Within r2SCAN+rVV10, the reaction OH* + Si(nBu)(OH)3 → C4H11O3Si* + H2O (Si(nBu)(OH)3 = butyltrihydroxysilane) on amorphous SiO2 with 4.1 OH per nm² (1.45 nm² cell) (remark: not checked against measurements; one patch of a glass that a learned potential made; the reference surface relaxed to a lower form; the slab has a lower form) is found to have a reaction energy (from the separated reactants to the adsorbed products) of -0.88 eV, a reaction energy (from the separated reactants to the separated products) of -0.67 eV and a desorption energy of the gaseous product of 0.21 eV.

Within ωB97X-D3(BJ), the reactant complex of the gas-phase reaction WCl5 + cyclo[OSiH2OSiH2] → W(OSiH2OSiH2Cl)Cl4 (doublet; second reactant: a molecular model of a siloxane ring of two Si; surface modeled: silica) is found to have a W-Cl distance (bond that the reaction breaks) of 2.33 Å, a W-Cl Mayer bond order (bond that the reaction breaks) of 0.97, a Si-O distance (bond that the reaction breaks) of 1.72 Å, a Si-O Mayer bond order (bond that the reaction breaks) of 0.80, a W-O distance (bond that the reaction forms) of 2.10 Å and a W-O Mayer bond order (bond that the reaction forms) of 0.41.

Within r2SCAN+rVV10, the polar Pca2₁ phase of HfO2 with 6.25 cat.% Al and compensating vacancies on 1.56% of O sites ((111) film at -2% biaxial strain, one quasi-random Hf30Al2O63 cell, single domain, axis 1 the long one and 3 along the polarization as counted from fluorite) (remark: not checked against measurements; the polar phase is strongly distorted) is found to have an elastic constant C44 of 46 GPa, an elastic constant C55 of 60 GPa and an elastic constant C66 of 64 GPa.

Mn on Zn's site in wurtzite ZnO [P63mc] (charge +2, spin 3/2, about Cs symmetry, nucleus: Zn with 4 O at 1.94 to 2.13 Å, 3.28 Å from the atom with the most spin, mean of 3 alike) was studied in hybrid DFT (HSE06) (remark: the isotropic part lacks core polarization), where its isotropic ⁶⁷Zn hyperfine coupling a equals 1.96 MHz and its axial ⁶⁷Zn hyperfine coupling b (A∥ = a + 2b) equals 0.20 MHz.

The four-layer cubic inclusion on (0001) in Si [P6_3/mmc] (both faces together) was studied in HSE06 on r2SCAN geometries (remark: not checked against measurements), where its fault energy equals -131 mJ/m².

Vacancy-mediated Se diffusion on the Si sublattice in 4H-SiC (path: the lowest for long-range travel within one plane, charge +1) was studied in DFT (r2SCAN) (remark: a rival form or path lies close; the supercell may bias an open shell's anisotropy; not checked against measurements), where its slope of the migration barrier with tensile biaxial strain in the (001) plane equals -312 meV/%, its slope of the migration barrier with tensile strain under uniaxial stress along [100] (minimum over orientations) equals -186 meV/% and its slope of the migration barrier with tensile strain under uniaxial stress along [100] (maximum over orientations) equals -14 meV/%.

Within r2SCAN+rVV10, Si-alloyed polar Pca2₁ ZrO2 with Si on 6.25% of cation sites ((001) film at -3% biaxial strain, one quasi-random Zr30Si2O64 cell, lowest unconstrained path found for polarization reversal in 32 formula units) (remark: not checked against measurements; the path passes a structure below both polar states) is found to have a switching barrier of 16.7 meV per formula unit.

Within r2SCAN+rVV10//rev-vdW-DF2, the reaction cyclo[CH(SiCl)CHCHCHCH]* → cyclo[CH(Si)CHCHCHCH]* + Cl* on Si-terminated CoSi2(111) (remark: the same calculation in rev-vdW-DF2 missed its lab check) is found to have an activation barrier from the adsorbed reactant of 0.88 eV.

Within transition-state theory on rev-vdW-DF2//r2SCAN+rVV10, the reaction Hf(NMe2)4 → Hf(NMe2)3* + NMe2* (Hf(NMe2)4 = tetrakis(dimethylamido)hafnium) at a full inhibitor layer of pyridine (bound by pyridine → C5H4N* + ½ H2; 4.7 per nm²) on clean (110) facet of W (1.48 nm² cell, gas at 10 Pa) (remark: not checked against measurements; a higher saddle may lie on the way; an unconfirmed saddle; the inhibitors move aside, over an unknown barrier; the product can fall back, so it assumes a further step that takes 1 s; with estimated vibrations) is found to have a log10 of the net rate per site in s⁻¹, ignoring competing reactions (150 °C) of -40.4, a log10 of the net rate per site in s⁻¹, ignoring competing reactions (250 °C) of -34.9 and a log10 of the net rate per site in s⁻¹, ignoring competing reactions (350 °C) of -32.4.

A N-on-O antisite next to an O-on-N antisite in Si2N2O [Cmc2_1] (charge -2, atom: O with 3 Si at 1.76 to 2.27 Å, part of the defect) was studied in r2SCAN ΔSCF (remark: such values missed their lab check), where its core-level O 1s binding-energy shift (relative to the perfect crystal) equals -3.94 eV, its initial-state part of the O 1s shift (relative to the perfect crystal) equals -3.20 eV and its final-state (screening) part of the O 1s shift (relative to the perfect crystal) equals -0.74 eV.

O on N's site next to interstitial O in beta-Si3N4 [P63/m] (in its lowest form at each charge) was studied in DFT (r2SCAN) (remark: not checked against measurements), where its relaxation volume (charge -1, Fermi level at the valence band top) equals 2.0 Å³, its relaxation volume (charge -1, Fermi level at the conduction band bottom) equals -0.3 Å³, its slope of the formation energy with tensile biaxial strain in the (001) plane (charge -1, Fermi level at the valence band top) equals -100 meV/%, its slope of the formation energy with tensile strain under uniaxial stress along [100] (charge -1, Fermi level at the valence band top, minimum over orientations) equals -129 meV/% and its slope of the formation energy with tensile strain under uniaxial stress along [100] (charge -1, Fermi level at the valence band top, maximum over orientations) equals 51 meV/%.

Within PBEsol on r2SCAN geometries, substitutional La on the Pt site at the (111) intrinsic stacking fault in Pt [Fm-3m] (remark: not checked against measurements) is found to have a segregation energy (on the site nearest the fault plane, negative if bound) of -0.448 eV.